Simulation summary

At the r²SCAN level, KCu(CO3)2 [R-3] shows a local magnetic moment on Cu of 1.01 μ_B and a local magnetic moment on O of 0.12 μ_B. At the r²SCAN level, ordered Mg0.125Zn0.875 [Fm-3m] shows a dip position in the reflection spectrum of 460 nm and a reflectance at the local minimum of the reflection spectrum of 81 %. At the r²SCAN level, YMgSn [Pnma] shows a Fermi-level density of states of 0.46 per eV per atom. According to r²SCAN, TiAg3Zn4 [P4/mmm] has a minimum Ag–Zn interatomic distance of 2.75 Å and a minimum Ti–Zn interatomic distance of 2.77 Å.